Calculated properties

r2SCAN on HSE06 geometries gives Ge on the Zr site neighboring a vacancy on the O sublattice (Ge$_{Zr}$–V$_{O}$) in monoclinic zirconia (charge -1, spin 1/2, on the O site with 3 Zr at a mean 2.09 Å, about C1 symmetry) a net unpaired spin on all germanium atoms combined of 0.44 electrons, a net unpaired spin on all oxygen atoms combined of 0.27 electrons and a net unpaired spin on all zirconium atoms combined of 0.29 electrons.
r2SCAN on HSE06 geometries gives Hg on the Si site (Hg$_{Si}$) in zinc-blende Si$_{0.5}$Ge$_{0.5}$ (space group F$\bar{4}$3m) (an ordered alloy, charge -1, spin 1/2, about Cs symmetry) (remark: sensitive to the k-mesh) a net unpaired spin on all germanium atoms combined of 0.60 electrons, a net unpaired spin on all mercury atoms combined of 0.11 electrons and a net unpaired spin on all silicon atoms combined of 0.29 electrons.
PBEsol on HSE06 geometries predicts that interstitial Mn in diamond-cubic Ge (space group Fd-3m) (at the measured lattice, charge +1, spin 2, about C3v symmetry) has a net unpaired spin on all germanium atoms combined of 0.46 electrons and a net unpaired spin on all manganese atoms combined of 3.54 electrons.
HSE06 gives Ir on the Ge site (Ir$_{Ge}$) in rutile germanium dioxide (space group P4$_{2}$/mnm) (charge +1, spin 1, about D2h symmetry) a net unpaired spin on all germanium atoms combined of 0.00 electrons, a net unpaired spin on all iridium atoms combined of 1.16 electrons and a net unpaired spin on all oxygen atoms combined of 0.84 electrons.